First-principles data

Q: What does r²SCAN+rVV10 give for Rb3In2Sb3 in Cmcm?
A: The volume is 36.6 Å³ per atom.

Q: What does r²SCAN give for Ti₃RuPd₄ in No. 123?
A: The volume is 15.0 Å³ per atom.